Simulation summary

Within ωB97M-V//ωB97X-D3(BJ), gaseous SnEtCl (name: chloro(ethyl)tin) is found to have a Sn 5p share of the orbital emptied by vertical ionization of 33 %, a C 2p share of the orbital emptied by vertical ionization of 32 %, a Sn 5s share of the orbital emptied by vertical ionization of 16 %, a Cl 3p share of the orbital emptied by vertical ionization of 9 %, a H 1s share of the orbital emptied by vertical ionization of 6 % and a root-mean-square radius of the orbital emptied by vertical ionization of 2.0 Å.
gaseous SnMe2Br (name: bromodimethyltin) was studied in ωB97M-V//ωB97X-D3(BJ), where its Sn 5p share of the orbital emptied by vertical ionization equals 48 %, its Sn 5s share of the orbital emptied by vertical ionization equals 17 %, its C 2p share of the orbital emptied by vertical ionization equals 14 %, its Br 4p share of the orbital emptied by vertical ionization equals 12 %, its H 1s share of the orbital emptied by vertical ionization equals 4 % and its root-mean-square radius of the orbital emptied by vertical ionization equals 2.0 Å.
gaseous SnH(OMe)2 (name: hydridodimethoxotin) was studied in ωB97M-V//ωB97X-D3(BJ), where its Sn 5p share of the orbital emptied by vertical ionization equals 37 %, its O 2p share of the orbital emptied by vertical ionization equals 26 %, its Sn 5s share of the orbital emptied by vertical ionization equals 20 %, its H 1s share of the orbital emptied by vertical ionization equals 12 %, its share of the orbital emptied by vertical ionization that lies outside the free atoms' occupied shells equals 4 % and its root-mean-square radius of the orbital emptied by vertical ionization equals 1.9 Å.
Within ωB97M-V//ωB97X-D3(BJ), gaseous Sn(O2CH) (name: (formato)tin) is found to have a Sn 5p share of the orbital emptied by vertical ionization of 95 % and a root-mean-square radius of the orbital emptied by vertical ionization of 1.9 Å.